Task: estimate the BEEF-vdW result for Ag2 Co3 Sn1 in C2/m, no. 12.
Answer: magnetization M 0.86 Bohr magnetons per atom